Simulation summary

As measured, AlN (adamantine, P63mc) at ambient pressure has a band gap of 6.2 eV (300 K). GW (G0W0 from PBEsol) predicts that wurtzite AlN in P63mc (at 6 GPa) has a calculated VBM–CBM gap of 5.88 eV.

HSE06@PBE predicts that ordered Ge$_{0.5}$Si$_{0.5}$O$_2$ in C2, #5 (uniaxial strain ∥ [001]: -3%) has a calculated VBM–CBM gap of 6.22 eV.